Calculated properties

(-111)-oriented monoclinic HfO2 after surface hydroxylation (2.3 × 10¹⁴ terminal and 2.3 × 10¹⁴ bridging OH groups/cm²), surface Hf atom (bonded to 6 O, and to O of the adsorbate; 1.6 Å below the adsorbate-free surface's top heavy atom) beside the adsorbed product of the step O-Hf(NEtMe)3* + H2O → O-Hf(NEtMe)2(OH)* + HNEtMe (earlier: Hf(NEtMe)4 binds at O-H and loses NEtMe as HNEtMe), adsorbed at a surface density of 0.76 × 10¹⁴ per cm² | r2SCAN on r2SCAN+rVV10 geometries (remark: the product may have lower forms) | ground-state q_Bader(Hf): 2.67 e | net Bader charge of the core-ionized hafnium atom, core-hole charge included: 2.83 e